1. Ta₂Ni₉Al [P4/mmm, no. 123], point defect Mn_Ta, 1 out of 8: r2SCAN lattice constant a 3.604 Å, cell length c 10.71 Å, average nearest-neighbor distance at the 12-coordinate dopant site 2.550 Å, relative change in volume per atom -0.767 %
2. Ta2WMn [Fm-3m], Cr substituting for W, 12.5% Cr: r2SCAN lattice constant a 6.272 Å, average nearest-neighbor distance at the 8-coordinate dopant site 2.678 Å, relative change in volume per atom -0.963 %
3. InGaAl₂N₄ [I4̄, no. 82], point defect As_Al (site 1 of 2), 1 out of 8: r2SCAN lattice constant a 4.578 Å, cell length c 9.184 Å, average nearest-neighbor distance at the 4-coordinate dopant site 2.077 Å, relative change in volume per atom 1.900 %
4. Mg₄Ag₂Cu [R3̄m, no. 166]: r2SCAN lattice constant a 4.575 Å, cell length c 22.00 Å
5. AgZn₄ [I4/mmm, no. 139]: r2SCAN lattice constant a 2.761 Å, cell length c 19.40 Å
6. Ta₂VRu₅ [Pbam, no. 55]: r2SCAN lattice constant a 5.343 Å, b 10.34 Å, cell length c 4.226 Å
7. MnFe₅Al₆ [Cmmm, no. 65]: PBEsol lattice constant a 4.028 Å, b 12.12 Å, cell length c 5.746 Å
8. Ta₄CrMo₅C₄N₆ [P3m1, no. 156], closely spaced impurity pair: r2SCAN lattice constant a 5.819 Å, cell length c 14.18 Å, d_min(Cr–Cr) 2.637 Å